First-principles data

NiPdCo4 (space group P-6m2, no. 187), neutral cobalt vacancy defect (next to 9 Co and 3 Pd), pure-element reservoirs, 54-atom supercell by r2SCAN -> ΔEf 1.75 eV
Au3Pd8 (space group C2/m, no. 12), lithium incorporated on the gold sublattice (next to 12 Pd), 1/9 substitution by MACE-MPA-0 (machine-learned potential) -> substitution energy -0.77 eV
Zr2Hf6N (space group Fm-3m, no. 225) by MACE-MPA-0 (machine-learned potential) -> vL (polycrystal) 3.673 km s⁻¹, polycrystalline shear wave velocity 1.681 km s⁻¹, Debye temperature from elastic wave velocities 206.8 K
U2RbKO6 (space group Fm-3m, no. 225) by LDA+U+SOC (remark: doubtful: it includes the strain energy of another functional's geometry) -> formation energy referenced to the Pm-3m phases of RbUO3 and KUO3 0.266 meV per atom
Ga8NP7 (space group R3), neutral P vacancy (site 3 of 3), 32-atom cell, from the pure elements by MACE-MPA-0 (machine-learned potential) -> ΔEf 1.09 eV
LaSc3Al8 (space group Cm), Hf substituting for Sc (next to 12 Al, 3 La and 1 Sc), 1 in 9 by r2SCAN -> density of states within about 0.4 eV of the Fermi energy 0.514 states/eV per atom
Hf3C2O (space group C2/m), (100) surface, 9.7 Å film by PBEsol -> density of states within about 0.2 eV of the Fermi energy 0.476 states/eV per atom
MgPt8 (space group I4/mmm), Ni substituting for Pt (next to 1 Mg and 11 Pt), 1 in 24 by PET-OMat-S (machine-learned potential) -> substitution energy 0.14 eV
moissanite-6H (carborundum), copper incorporated on the silicon sublattice (site 1 of 3), 1/24 substitution by r2SCAN (remark: doubtful: the moment doesn't fit the electron count, so bands are partly filled on this k-mesh) -> total magnetic moment per cell 1.625 μ_B, largest local spin magnetic moment μ_spin 0.327 μ_B
Hg6SSe5 (space group C2), I substituting for Se (site 2 of 3), 1 in 15 by LDA (remark: doubtful: it includes the strain energy of another functional's geometry) -> substitution energy 0.06 eV
WMoAl10 (space group P312), neutral W-on-Al antisite (site 2 of 5), 36-atom cell by r2SCAN -> average nearest-neighbor outward relaxation at the defect site 0.008 angstrom, maximum host-atom displacement 0.043 angstrom
Cs2InCrI6 (space group Fm-3m) by LDA (remark: not the ground state) -> calculated max. energy gap near EF 0.397 eV, calculated gap between the highest occupied and lowest unoccupied levels 0.397 eV